According to DFT-r2SCAN, amorphous Zr75Ni25 (remark: a learned potential made the glass; not converged) has a thermoelectric power (TEP) at 300 K of 0.4 μV K⁻¹.

At the DFT-r2SCAN level, a-W56N34B10 (remark: a learned potential made the glass; not converged) shows a thermoelectric power (TEP) at 300 K of -2.0 μV K⁻¹.

According to DFT-r2SCAN, amorphous Zr62Ni21Cu17 alloy (remark: a learned potential made the glass; not converged) has a thermoelectric power (TEP) at 300 K of 1.7 μV K⁻¹.

At the DFT-r2SCAN level, amorphous W52Zr48 alloy (remark: a learned potential made the glass; not converged) shows a thermoelectric power (TEP) at 300 K of 2.8 μV K⁻¹.

At the DFT-r2SCAN level, amorphous Ta50Ir50 alloy (remark: a learned potential made the glass; some cells are partly ordered; not converged) shows a thermoelectric power (TEP) at 300 K of 0.3 μV K⁻¹.

At the DFT-r2SCAN level, amorphous W76La24 alloy (remark: a learned potential made the glass; the alloy has partly unmixed; not converged) shows a thermoelectric power (TEP) at 300 K of 1.3 μV K⁻¹.

At the DFT-r2SCAN level, amorphous Ni70W30 alloy (remark: a learned potential made the glass; some cells are partly ordered; not converged) shows a thermoelectric power (TEP) at 300 K of 3.0 μV K⁻¹.

According to DFT-r2SCAN, amorphous Ni50W38B12 alloy (remark: a learned potential made the glass; not converged) has a thermoelectric power (TEP) at 300 K of 2.9 μV K⁻¹.

According to DFT-r2SCAN, amorphous Cu64La23Ti13 (remark: a learned potential made the glass; not converged) has a thermoelectric power (TEP) at 300 K of 1.3 μV K⁻¹.

According to DFT-r2SCAN, amorphous W62Ta27Ni11 alloy (remark: a learned potential made the glass; some cells are partly ordered; not converged) has a thermoelectric power (TEP) at 300 K of 0.2 μV K⁻¹.

According to DFT-r2SCAN, a-W35Ni25P25B15 (remark: a learned potential made the glass; not converged) has a thermoelectric power (TEP) at 300 K of 0.2 μV K⁻¹.

According to DFT-r2SCAN, amorphous Ta80Si20 alloy (remark: a learned potential made the glass; not converged) has a thermoelectric power (TEP) at 300 K of 0.5 μV K⁻¹.

According to DFT-r2SCAN, amorphous Zr63Al22Cu15 (remark: a learned potential made the glass; not converged) has a thermoelectric power (TEP) at 300 K of 1.2 μV K⁻¹.

At the DFT-r2SCAN level, a-W64N36 (remark: a learned potential made the glass; not converged) shows a thermoelectric power (TEP) at 300 K of 1.5 μV K⁻¹.

According to DFT-r2SCAN, amorphous Mo72Ti16Si12 (remark: a learned potential made the glass; not converged) has a thermoelectric power (TEP) at 300 K of 0.4 μV K⁻¹.

At the DFT-r2SCAN level, amorphous Cu72Nb28 (remark: a learned potential made the glass; the alloy has partly unmixed; not converged) shows a thermoelectric power (TEP) at 300 K of 1.0 μV K⁻¹.

At the DFT-r2SCAN level, amorphous Mo72Ni16Nb12 alloy (remark: a learned potential made the glass; some cells are partly ordered; not converged) shows a thermoelectric power (TEP) at 300 K of 3.0 μV K⁻¹.

According to DFT-r2SCAN, amorphous Ta79Cu15Ti6 (remark: a learned potential made the glass; some cells are partly ordered; not converged) has a thermoelectric power (TEP) at 300 K of 3.1 μV K⁻¹.

According to DFT-r2SCAN, amorphous W40Ni25P25Si10 alloy (remark: a learned potential made the glass; not converged) has a thermoelectric power (TEP) at 300 K of -1.9 μV K⁻¹.

At the DFT-r2SCAN level, amorphous Ni50B35Ta15 alloy (remark: a learned potential made the glass; not converged) shows a thermoelectric power (TEP) at 300 K of 2.1 μV K⁻¹.

According to DFT-r2SCAN, amorphous Ti64Ni36 alloy (remark: a learned potential made the glass; not converged) has a thermoelectric power (TEP) at 300 K of 1.6 μV K⁻¹.

At the DFT-r2SCAN level, amorphous Ti58Ca24Si12W6 alloy (remark: a learned potential made the glass; the alloy has partly unmixed; not converged) shows a thermoelectric power (TEP) at 300 K of -0.1 μV K⁻¹.

According to DFT-r2SCAN, amorphous Al75Y13.3Ni11.7 alloy (remark: a learned potential made the glass; not converged) has a thermoelectric power (TEP) at 300 K of -0.1 μV K⁻¹.

According to DFT-r2SCAN, amorphous W40Ni30P20B10 alloy (remark: a learned potential made the glass; not converged) has a thermoelectric power (TEP) at 300 K of 4.2 μV K⁻¹.